DFT results

formula; symmetry; system; theory; calculated band gap [eV]
Mo2AlRh; Cmmm; -; LDA (VWN); 0.00
Al₄Ga₂N₅P; P3m1; under biaxial strain of +2.25% in the (11-20) plane; HSE06 hybrid DFT; 0.00